First-principles data

Crystal, Symmetry, Functional, Result, experimental value
YIn8Ga16Al7O48, C2, r2SCANh, calculated band gap 3.65 eV, -
glaserite-type K3Na(SeO4)2, P-3m1, r2SCAN+rVV10, bulk modulus 38 GPa, -
Y6Cu2Ag, "Immm, orthorhombic", r2SCAN+rVV10, formation energy -0.15 eV/atom, -
β-Si3N4, -, QSGW with the vertex, band gap by QSGW with the vertex 7.46 eV; least direct gap by QSGW with the vertex 7.68 eV, "Si3N4 (amorphous): band gap 5.0 eV (stoichiometric); Si3N4 (γ, spinel, Fd-3m): band gap 5.05 eV (direct)"